Simulation summary

## Co2AgAl (P4/mmm, #123), same cell size and shape as Co2CuAl
hybrid DFT (HSE06) results
remark: doubtful: it relaxed to a cell whose proportions differ from the given one's by over 8%
density of states within about 0.2 eV of the Fermi energy: 0.246 states/eV per atom
spin polarisation in the vicinity of the Fermi level: -0.84 %
maximum spin magnetic moment on a single atom: 1.832 μ_B

## InTe2 (P-3m1), +0.5% biaxial strain in the (10-10) plane
DFT-PBEsol results
density of states within about 0.2 eV of the Fermi energy: 0.547 states/eV per atom
average band velocity magnitude at EF: 7.983 10⁵ m/s
strain energy per atom: 0.356 meV/atom
mean in-plane normal stress in the tension-positive convention: 0.340 GPa

## TiRhCoGa (F-43m)
DFT (r2SCAN) results
remark: not the ground state
density of states within about 0.2 eV of the Fermi energy: 0.331 states/eV per atom
average band velocity magnitude at EF: 4.003 10⁵ m/s
spin polarisation in the vicinity of the Fermi level: 93.06 %
Hill-averaged shear modulus GH: 83.90 GPa
Young's modulus (Voigt–Reuss–Hill average): 219.7 GPa
single-crystal elastic constant C11: 262.5 GPa

## Hf3NbC2Si2 (P3m1)
DFT (LDA) results
density of states within about 0.2 eV of the Fermi energy: 0.463 states/eV per atom

## MgZrCo2 (Fm-3m, #225)
hybrid DFT (HSE06) results
density of states within about 0.2 eV of the Fermi energy: 0.081 states/eV per atom

## NiTaMo4 (Cmmm, #65)
AM05 results
density of states within about 0.2 eV of the Fermi energy: 1.139 states/eV per atom

## Zr6C (P-31m)
DFT (r2SCAN) results
density of states within about 0.2 eV of the Fermi energy: 0.772 states/eV per atom
Hill-averaged shear modulus GH: 55.51 GPa
Young's modulus (Voigt–Reuss–Hill average): 141.4 GPa
single-crystal elastic constant C11: 183.9 GPa
single-crystal elastic constant C12: 64.30 GPa
single-crystal elastic constant C13: 64.31 GPa

## LuIrAl (P-62m, #189)
DFT (LDA) results
density of states within about 0.2 eV of the Fermi energy: 0.618 states/eV per atom

## YZrN2 (P4/mmm, #123)
DFT (r2SCAN) results
density of states within about 0.2 eV of the Fermi energy: 0.223 states/eV per atom
average band velocity magnitude at EF: 8.991 10⁵ m/s
Hill-averaged shear modulus GH: 154.1 GPa
Young's modulus (Voigt–Reuss–Hill average): 372.8 GPa
single-crystal elastic constant C11: 407.4 GPa
single-crystal elastic constant C12: 136.0 GPa

## ScNi4Li (F-43m, #216), same cell size and shape as ScNi4Cu
DFT-PBEsol results
density of states within about 0.2 eV of the Fermi energy: 0.875 states/eV per atom

## SrMg2AgSi (I4mm)
DFT (LDA) results
density of states within about 0.2 eV of the Fermi energy: 0.394 states/eV per atom

## Ta7Mo (I4/mmm, #139)
WC results
density of states within about 0.2 eV of the Fermi energy: 1.209 states/eV per atom